First-principles data

When the interface of fcc Au(111) with overlying hcp Ru(0001) (stacking from bottom to top, 13:16 coincidence cell, strain ≤ 1.4%, close-packed rows rotated by 14° from one crystal to the next) is calculated with DFT-r2SCAN (remark: an idealized interface), the interfacial spacing for ruthenium on top of gold is 2.41 Å and the shortest Au–Ru bond length at the Au(bottom)/Ru(top) interface is 2.65 Å.

We ran ωB97M-V/SMD//B3LYP-D4 on H3O⁺-assisted cleavage of the Y–O bond by HF in water for the Y(OH)2(H2O)-OY(OH)2(H2O) cluster model of Y2O3 (1 M pre-complexed etchant, +3 explicit H2O, new metal-ligand bond forms first) (remark: this method missed its lab check; includes the metal's uptake of water; the metal may hold too few waters; forms with a further bridge, which can be much lower, were left out) and found that its electronic energy of the product complex relative to the isolated reactants is -265.6 kJ mol⁻¹.

When the reaction SiMe3(NMe2) → SiMe3* + NMe2* (with further changes of bonds; SiMe3(NMe2) = (dimethylamino)trimethylsilane) on OH-terminated amorphous HfO2 (6.7 OH nm⁻²) (supercell area of 1.19 nm²) is calculated with r²SCAN+rVV10 (remark: this method missed its lab check on barriers; one patch of a glass that a learned potential made), the activation energy E_a referenced to the adsorbed state is 1.43 eV and the energy of the transition state with respect to the separated reactants is 0.26 eV.

When the gas-phase reaction Ti(N(CH3)2)4 + cyclo[NHSiH2NHSiH2] → Ti(cyclo[NSiH2NHSiH2])(N(CH3)2)3 + HN(CH3)2 (second reactant: a molecular model of a silazane ring of two Si; surface modeled: silicon nitride) is calculated with ωB97X-D3(BJ) (remark: a structure keeps a stray imaginary mode), the length of the reacting H–N bond in the second reactant is 1.00 Å and the MBO of the reacting H–N bond in reactant 2 is 0.96.

When a P_Al center in w-aluminium nitride (charge +2, atom: Al with 4 N at 1.86 to 2.01 Å, 3.1 Å from the defect) is calculated with PBEsol ΔSCF on r²SCAN geometries (remark: such values missed their lab check, which had only other elements), the Al 2p binding energy shift with respect to the pristine bulk is 1.20 eV.

When the transition state of the gas-phase reaction RuCp2 + Si(NH2)4 → Ru(NH2)Cp + Si(NH2)3(cyclo[CHCHCHCHCH]) (singlet path, step 1 of 2; second reactant: a molecular model of an amino group; surface modeled: silicon nitride) is calculated with ωB97X-D3(BJ) (remark: another of the model's groups binds in the highest saddle, which may lie too low), the length of the Ru–C bond that is cleaved in the reaction is 2.13 Å, the Mayer bond order (MBO) of the Ru–C bond cleaved during the reaction is 1.60, the length of the Si–N bond that is cleaved in the reaction is 1.88 Å, the Mayer bond order (MBO) of the Si–N bond cleaved during the reaction is 0.77, the ruthenium–nitrogen distance for the bond that the reaction forms is 2.12 Å and the MBO of the Ru–N bond that forms in the reaction is 0.49.

When the O_i-O_i complex in beta-trisilicon tetranitride (charge 0, C1 symmetry, local vibrational mode: the 2nd highest of 2 found about its light atoms, in a phonon gap) is calculated with RPBE at r²SCAN's lattice (remark: its lab check passed, but had no case like this; further local modes may be missing; may lie within the host's longitudinal optical band), the wave number within the harmonic approximation is 767 cm⁻¹.

When an O atom (bonded to 2 Ga and 1 Zn at 1.82 to 1.99 Å) in amorphous In-Ga-Zn oxide (In:Ga:Zn = 2:1:2) (defect-free, quenched sample 1) is calculated with DFT-r2SCAN (remark: such values missed their lab check; a learned potential made the glass), the NQCC C_Q for ¹⁷O is 4.38 MHz and the quadrupolar asymmetry is 0.43.

We ran CCSD(T)//ωB97X-D3(BJ) on the gas-phase dissociative electron attachment e⁻ + SbF4 → SbF3⁻ + F (remark: not checked against measurements) and found that its thermodynamic threshold energy at 0 K is 0.80 eV.

When H interstitial in an amorphous In-Zn mixed oxide (In:Zn = 1:1 by moles of metal) (mean over samples, Fermi level at the conduction band minimum, against ½H2) is calculated with DFT-HSE06 (remark: a learned potential made the glass; not checked against measurements), the defect formation energy at the lowest-energy site, q = +1 is -1.38 eV and the minimum formation energy across sites in the -1 charge state, excluding non-hydride configurations at -1 is 0.86 eV.

When the bond scission of adsorbed NBN that gives BN* and N* on iridium (211) is calculated with optB88-vdW//rev-vdW-DF2 (remark: the same calculation in rev-vdW-DF2 missed its lab check; the barrier may be too low, as DFT didn't follow the whole path), the transition-state energy relative to the adsorbed reactant is 0.59 eV.

We ran transition-state theory on r²SCAN+rVV10 on the reaction O-H* + RuCp2 → O-Ru(C5H5)* + CpH (RuCp2 = bis(cyclopentadienyl)ruthenium) on native oxide of Co metal (wurtzite CoO(0001) model, 5.7 bridging OH groups per nm²) (lateral cell area 1.40 nm², under 10 Pa of gas) (remark: this method missed its lab check on sticking probabilities; with estimated vibrations) and found that its log10 of the net rate per site in s⁻¹ at 150 °C, ignoring competing reactions is -13.6, its log10 of the net rate per site in s⁻¹ at 250 °C, ignoring competing reactions is -10.3, its log10 of the net rate per site in s⁻¹ at 350 °C, ignoring competing reactions is -8.2 and its log10 of the net rate per site in s⁻¹ at 450 °C, ignoring competing reactions is -6.8.

When W substituting for Se in free-standing monolayer 2H-WSe2 is calculated with rev-vdW-DF2 (remark: such values missed their lab check), the (0/-) acceptor level above the valence band is 1.15 eV, the (0/-) acceptor level below the conduction band is 0.45 eV and the Fermi-level position of the 0/-1 charge-state transition, with the vacuum level as zero is -4.16 eV.

We ran a mean-field microkinetic model on RPBE//rev-vdW-DF2 (worse than guessing on published processes) on a thermal ALD recipe for IrSi (pulse order: IrF6, Si2H6) on IrSi(011) with Si surface termination (b < a < c cell) (doses: 10 Pa for 2 s then 100 Pa for 10 s, with 5 s purges) (remark: this model missed its lab check; saturation is unsure, as dense layers rebuild the surface; self-limited growth, off the film's composition; the amount may depend on the film's assumed reach) and found that its net growth per cycle (GPC) of Ir at 200 °C is 1.7 atoms/nm², its net growth per cycle (GPC) of Si at 200 °C is 0.86 atoms/nm², its net growth per cycle (GPC) of Ir at 300 °C is 8.8 atoms/nm², its net growth per cycle (GPC) of Si at 300 °C is 14 atoms/nm², its net growth per cycle (GPC) of Ir at 400 °C is 16 atoms/nm² and its net growth per cycle (GPC) of Si at 400 °C is 26 atoms/nm².

We ran LAK on r²SCAN geometries on an O atom (bonded to 1 In and 2 Ga; 2.72 Å from the defect) at interstitial H (charge +1; as a hydroxyl; nearest metals Ga at 2.4 Å, In at 2.7 Å, Ga at 3.0 Å, Ga at 3.0 Å and In at 3.1 Å) in amorphous InGaO_x (In/Ga = 1/1) (remark: such values missed their lab check; a learned potential made the glass) and found that its NQCC C_Q for ¹⁷O is 5.41 MHz.

When tetragonal PtPb4 intermetallic (P4/nbm) (structure optimized with r2SCAN) is calculated with PBEsol + Boltzmann transport with a constant mean free path (remark: the same calculation in r2SCAN missed its lab check; the mean Hall coefficient's sign depends on the scattering that is assumed), the n_H(295 K) from the magnitude of the mean Hall coefficient is 1.90 ×10²² cm⁻³ and the μ_H/λ at 295 K (mean free path λ in nm) is 2.13 cm²/(V s).